| formula | space group | case | method | valence band maximum below the vacuum level [eV] |
|---|---|---|---|---|
| orthorhombic BiCrO3 | - | (1 0 0) facet, outermost layer 2 O, subsurface Bi, from the bulk band edges | r2SCAN+U | 5.24 |
| CuPt-ordered InGaP2 | - | (01-18) facet, outermost layer P, subsurface InGaP, from the bulk band edges | HSE06 | 5.60 |
| GeAs4Se7 | P-3m1 | (0001) surface, ending in Se over As, Se and As, from the bulk band edges | r2SCAN+rVV10 | 5.25 |
| CuInTeS | Cc | (010) surface, ending in InTe over S, from the bulk band edges | r2SCAN+rVV10 | 4.95 |
| calcite-type GaBO3 | R-3c, #167 | (10-11) facet, outermost layer a half layer of BO, subsurface O, from the bulk band edges | HSE06 | 9.13 |
| BaNi2(PO4)2 | R-3, #148 | (01-15) facet, outermost layer O, subsurface O, from the bulk band edges | HSE06 | 8.49 |
| KNaEuNbO5 | P4/nmm | (001) surface, ending in half a plane of K over O, from the bulk band edges | HSE06 | 5.26 |
| AgInTeS | Cc, #9 | (1 1 0) facet, outermost layer Te, subsurface In, from the bulk band edges | HSE06 | 5.69 |